GeSb₂Te₄ (R3m), selenium on the germanium site, 1 in 4; DFT (LDA) (remark: doubtful: it includes the strain energy of another functional's geometry); substitution energy 1.01 eV
PuBr₃ (Cmcm), 2D form, 2 layers; rVV10+SOC; largest single-site spin moment (m_max) 4.732 μB; maximum magnitude of the site-projected orbital moment 2.931 μB
Sr₃Ga₂P₄ (C2/c); DFT-r2SCAN; CBM effective mass 0.40 mₑ
MgCd₄O₅ (I4/m), (001) facet, 4.6 Å film; DFT-HSE06; surface energy 0.64 J/m^2
Au₄Ag₃Bi (Pmma); DFT-PBEsol (remark: doubtful); density of states N(E) averaged over approximately E_F ± 0.4 eV 0.279 states/eV per atom
KCaBr3 (R-3); MS2 (remark: doubtful: it includes the strain energy of another functional's geometry); heat of formation -2.11 eV per atom
ZrSe2Cl2, F substituting for Cl in a sheet, 25% F; HISS (remark: doubtful); valence band maximum below the vacuum level 6.64 eV
Cu₂BSe₃ (Cmc2₁), (100) facet, 5.5 Å film; DFT-r2SCAN; density of states N(E) averaged over approximately E_F ± 0.2 eV 0.692 states/eV per atom